Simulation summary

rev-vdW-DF2 predicts that HF adsorbed on Ru(0001) precovered with 13.8 O per nm² (1.02 nm² cell) (remark: this method missed its lab check on clean surfaces) has an adsorption energy (negative if bound) of -0.21 eV and a change in adsorption energy from the clean surface (positive if weaker) of 0.00 eV.
rev-vdW-DF2//r2SCAN+rVV10 gives Zr(NEtMe)4 adsorbed on a free monolayer of WS2 (undissociated, 0.72 molecules/nm²) (remark: not checked against measurements) an adsorption energy (negative if bound) of -0.83 eV.
r2SCAN+rVV10 gives acetylacetone (enol) adsorbed on GaAs(100)-(2×2), ending in As-S pairs (undissociated, 0.78 molecules/nm²) (remark: not checked against measurements) an adsorption energy (negative if bound) of -0.83 eV.
optB88-vdW//rev-vdW-DF2 predicts that MoF6* on Mo3Si(110) (Si-terminated) with 14.8 H per nm² pre-adsorbed (slab area 1.35 × 10⁻¹⁴ cm² per cell) (remark: the same calculation in rev-vdW-DF2 missed its lab check on clean surfaces) has an adsorption energy (negative if bound) of -2.08 eV and a change in adsorption energy from the clean surface (positive if weaker) of 0.14 eV.
optB88-vdW//rev-vdW-DF2 predicts that adsorbed AlHCl2 on the Al-terminated ZrAl3(110) slab in the D0₂₃ structure (remark: the same calculation in rev-vdW-DF2 missed its lab check) has an adsorption energy (negative if bound) of -2.11 eV and a formation energy (against Al(s), HCl(g) and H2(g)) of -4.02 eV.
HSE06-D3//r2SCAN+rVV10 gives pyrrole adsorbed on bare monoclinic ZrO2(-111) (undissociated, 0.75 molecules/nm²) an adsorption energy (negative if bound) of -1.32 eV.
RPBE//rev-vdW-DF2 gives adsorbed CF4 on Pt(111) (remark: the same calculation in rev-vdW-DF2 missed its lab check) an adsorption energy (negative if bound) of 0.09 eV and a formation energy (against HF(g), CH4(g) and H2(g)) of 3.07 eV.
vdW-DF2 predicts that the H2 adsorption complex on clean Ni(111) (undissociated, 1.20 molecules/nm²) (remark: the same calculation in r2SCAN+rVV10 missed its lab check; partly dissociated, with a bond stretched by over 18%; at best metastable, as a reacted form is lower in r2SCAN+rVV10) has an adsorption energy (negative if bound) of 0.04 eV.
RPBE-D3//r2SCAN+rVV10 predicts that HfCp(NMe2)3 adsorbed on Ge(100)-(2×1), with one OH and one H on each dimer, and every OH on the same side of the row (coverage 0.78 per nm², intact) (remark: not checked against measurements; partly dissociated, with a bond stretched by over 18%; at best metastable, as a reacted form is lower in r2SCAN+rVV10) has an adsorption energy (negative if bound) of -0.65 eV.
RPBE//rev-vdW-DF2 predicts that HN(CH3)2 adsorbed on Al/Cu-terminated η2-CuAl(001) (axes b < c < a) (remark: the same calculation in rev-vdW-DF2 missed its lab check) has an adsorption energy (negative if bound) of -0.68 eV and a formation energy (against CH4(g), NH3(g) and H2(g)) of 1.51 eV.
rev-vdW-DF2//r2SCAN+rVV10 gives HNMe2 adsorbed on GaN(0001), with three F for every four top Ga atoms (undissociated, 0.95 molecules/nm²) (remark: not checked against measurements; the slab has an unscreened polarization field; a bond of the surface opens) an adsorption energy (negative if bound) of -2.11 eV.
r2SCAN+rVV10//rev-vdW-DF2 gives cyclo[CH(SiI3)CHCHCHCH] adsorbed on Si/Ti-terminated C54-TiSi2(131) (axes a < b < c) (remark: the same calculation in rev-vdW-DF2 missed its lab check; some starts fell apart, so it may be short-lived) an adsorption energy (negative if bound) of -2.29 eV and a formation energy (against HI(g), SiH4(g), CH4(g) and H2(g)) of 2.20 eV.